Calculated properties

K4ZnBi2 in R-3m, temperature: 300 by Boltzmann equation in r²SCAN+rVV10 → BTE-calculated mean phonon thermal conductivity κph at 300 K using the r²SCAN functional 0.81 W/(m K), smallest principal value of the lattice thermal conductivity tensor at 300 K from the Boltzmann transport equation with r²SCAN 0.78 W/(m K), κL,max/κL,min at 300 K (r2SCAN, BTE) 1.07, average relative linewidth ⟨Γ/ω⟩ at 300 K from the r2SCAN phonon Boltzmann equation 4.42 %, wave-like tunneling fraction of the lattice thermal conductivity at 300 K from the Boltzmann transport equation with r2SCAN 10.34 %
CsRbGa2O4 in #61, temperature: 300 by Boltzmann equation in r²SCAN+rVV10 → BTE-calculated mean phonon thermal conductivity κph at 300 K using the r²SCAN functional 1.43 W/(m K), average frequency-normalised phonon broadening at 300 K from r2SCAN including dispersion interactions 4.3 %, relative coherence contribution to the lattice thermal conductivity at 300 K (dispersion-corrected r2SCAN) 42 %
Ti2Ta2O9 in #12, temperature: 300 by Boltzmann equation in r²SCAN → BTE-calculated mean phonon thermal conductivity κph at 300 K using the r²SCAN functional 6.66 W/(m K), κ_lat along the lowest-conductivity axis (T = 300 K, r²SCAN) 3.71 W/(m K), κL,max/κL,min (r2SCAN, 300 K) 2.9, mean phonon Γ/ω (r2SCAN, 300 K) 3.0 %, wave-like tunneling fraction of the lattice thermal conductivity at 300 K from the Boltzmann transport equation with r2SCAN 7.67 %
MoO3 in #148, temperature: 300 by Boltzmann equation in r²SCAN → BTE-calculated mean phonon thermal conductivity κph at 300 K using the r²SCAN functional 4.21 W/(m K), smallest principal value of the lattice thermal conductivity tensor at 300 K from the Boltzmann transport equation with r²SCAN 4.18 W/(m K), κL,max/κL,min at 300 K (r2SCAN, BTE) 1.02, average relative linewidth ⟨Γ/ω⟩ at 300 K from the r2SCAN phonon Boltzmann equation 1.94 %, wave-like tunneling fraction of the lattice thermal conductivity at 300 K from the Boltzmann transport equation with r2SCAN 15.16 %
HgBe4Te2Se2 in #156, temperature: 300 by Boltzmann equation in r²SCAN → BTE-calculated mean phonon thermal conductivity κph at 300 K using the r²SCAN functional 10.99 W/(m K), κ_lat along the lowest-conductivity axis (T = 300 K, r²SCAN) 3.76 W/(m K), κL,max/κL,min (r2SCAN, 300 K) 3.9, mean phonon Γ/ω (r2SCAN, 300 K) 0.9 %, wave-like tunneling fraction of the lattice thermal conductivity at 300 K from the Boltzmann transport equation with r2SCAN 0.62 %
Pb2DyTaO6 in #14, temperature: 300 by Boltzmann equation in r²SCAN → BTE-calculated mean phonon thermal conductivity κph at 300 K using the r²SCAN functional 1.06 W/(m K), smallest principal value of the lattice thermal conductivity tensor at 300 K from the Boltzmann transport equation with r²SCAN 0.91 W/(m K), κL,max/κL,min at 300 K (r2SCAN, BTE) 1.32, mean phonon Γ/ω (r2SCAN, 300 K) 7.4 %, proportion of the phonon thermal conductivity due to interband tunnelling at 300 K in r2SCAN 56 %
Zn4Be3Si3O13 in #218, temperature: 300 by Boltzmann equation in r²SCAN → BTE-calculated mean phonon thermal conductivity κph at 300 K using the r²SCAN functional 18.71 W/(m K), smallest principal value of the lattice thermal conductivity tensor at 300 K from the Boltzmann transport equation with r²SCAN 18.71 W/(m K), κL,max/κL,min at 300 K (r2SCAN, BTE) 1.00, average relative linewidth ⟨Γ/ω⟩ at 300 K from the r2SCAN phonon Boltzmann equation 1.11 %, wave-like tunneling fraction of the lattice thermal conductivity at 300 K from the Boltzmann transport equation with r2SCAN 3.38 %
MgSc2O4 in #227, temperature: 300, grain: 1000 by Boltzmann equation in r²SCAN → BTE-calculated mean phonon thermal conductivity κph at 300 K using the r²SCAN functional 23.01 W/(m K), smallest principal value of the lattice thermal conductivity tensor at 300 K from the Boltzmann transport equation with r²SCAN 23.01 W/(m K), κL,max/κL,min at 300 K (r2SCAN, BTE) 1.00, average relative linewidth ⟨Γ/ω⟩ at 300 K from the r2SCAN phonon Boltzmann equation 1.13 %, wave-like tunneling fraction of the lattice thermal conductivity at 300 K from the Boltzmann transport equation with r2SCAN 3.11 %, isotropically averaged lattice contribution to the thermal conductivity at 300 K for a crystallite size of 1000 nm (Boltzmann equation, r2SCAN functional) 18.95 W/(m K)
Ag3Sc2V3O12 in #230, temperature: 300 by Boltzmann equation in r²SCAN → BTE-calculated mean phonon thermal conductivity κph at 300 K using the r²SCAN functional 1.18 W/(m K), smallest principal value of the lattice thermal conductivity tensor at 300 K from the Boltzmann transport equation with r²SCAN 1.18 W/(m K), κL,max/κL,min at 300 K (r2SCAN, BTE) 1.00, mean phonon Γ/ω (r2SCAN, 300 K) 6.4 %, wave-like tunneling fraction of the lattice thermal conductivity at 300 K from the Boltzmann transport equation with r2SCAN 66.43 %
ScAl4N5 in R3m, temperature: 300, grain: 20 by Boltzmann equation in r²SCAN → BTE-calculated mean phonon thermal conductivity κph at 300 K using the r²SCAN functional 99.38 W/(m K), smallest principal value of the lattice thermal conductivity tensor at 300 K from the Boltzmann transport equation with r²SCAN 38.00 W/(m K), κL,max/κL,min at 300 K (r2SCAN, BTE) 3.42, average relative linewidth ⟨Γ/ω⟩ at 300 K from the r2SCAN phonon Boltzmann equation 0.30 %, wave-like tunneling fraction of the lattice thermal conductivity at 300 K from the Boltzmann transport equation with r2SCAN 0.00 %, direction-averaged κL (r2SCAN, 300 K, 20 nm grains) 22.8 W/(m K)
RaBa2SrCe3ThAs8 in #12, temperature: 300 by Boltzmann equation in r²SCAN+rVV10 → BTE-calculated mean phonon thermal conductivity κph at 300 K using the r²SCAN functional 4.39 W/(m K), smallest principal value of the lattice thermal conductivity tensor at 300 K from the Boltzmann transport equation with r²SCAN 4.07 W/(m K), κL,max/κL,min at 300 K (r2SCAN, BTE) 1.19, average relative linewidth ⟨Γ/ω⟩ at 300 K from the r2SCAN phonon Boltzmann equation 0.72 %, wave-like tunneling fraction of the lattice thermal conductivity at 300 K from the Boltzmann transport equation with r2SCAN 3.27 %
Sr2EuNb4O8Te in #11, temperature: 300 by Boltzmann equation in r²SCAN (remark: without scattering by spins) → BTE-calculated mean phonon thermal conductivity κph at 300 K using the r²SCAN functional 8.77 W/(m K), κ_lat along the lowest-conductivity axis (T = 300 K, r²SCAN) 1.94 W/(m K), κL,max/κL,min (r2SCAN, 300 K) 6.4
MgGaAlO4 in #91, temperature: 300 by Boltzmann equation in r²SCAN → BTE-calculated mean phonon thermal conductivity κph at 300 K using the r²SCAN functional 39.91 W/(m K), κ_lat along the lowest-conductivity axis (T = 300 K, r²SCAN) 39.3 W/(m K), κL,max/κL,min at 300 K (r2SCAN, BTE) 1.04, average relative linewidth ⟨Γ/ω⟩ at 300 K from the r2SCAN phonon Boltzmann equation 0.64 %, wave-like tunneling fraction of the lattice thermal conductivity at 300 K from the Boltzmann transport equation with r2SCAN 2.33 %
Ti2SiN in #194, temperature: 300 by Boltzmann equation in r²SCAN (remark: without scattering by electrons; metallic, and in good metals electrons carry most of the heat; the lattice part leaves out scattering by electrons, so may be too high) → BTE-calculated mean phonon thermal conductivity κph at 300 K using the r²SCAN functional 22.25 W/(m K), smallest principal value of the lattice thermal conductivity tensor at 300 K from the Boltzmann transport equation with r²SCAN 20.79 W/(m K), κL,max/κL,min at 300 K (r2SCAN, BTE) 1.21
AgAuGa2Te4 in #82, temperature: 300 by Boltzmann equation in r²SCAN+rVV10 → BTE-calculated mean phonon thermal conductivity κph at 300 K using the r²SCAN functional 0.56 W/(m K), smallest principal value of the lattice thermal conductivity tensor at 300 K from the Boltzmann transport equation with r²SCAN 0.50 W/(m K), κL,max/κL,min at 300 K (r2SCAN, BTE) 1.17, average relative linewidth ⟨Γ/ω⟩ at 300 K from the r2SCAN phonon Boltzmann equation 6.42 %, wave-like tunneling fraction of the lattice thermal conductivity at 300 K from the Boltzmann transport equation with r2SCAN 18.30 %
Sn2TeS in #31, temperature: 300 by Boltzmann equation in r²SCAN+rVV10 → BTE-calculated mean phonon thermal conductivity κph at 300 K using the r²SCAN functional 1.20 W/(m K), smallest principal value of the lattice thermal conductivity tensor at 300 K from the Boltzmann transport equation with r²SCAN 0.42 W/(m K), κL,max/κL,min at 300 K (r2SCAN, BTE) 5.16, average relative linewidth ⟨Γ/ω⟩ at 300 K from the r2SCAN phonon Boltzmann equation 2.52 %, wave-like tunneling fraction of the lattice thermal conductivity at 300 K from the Boltzmann transport equation with r2SCAN 5.22 %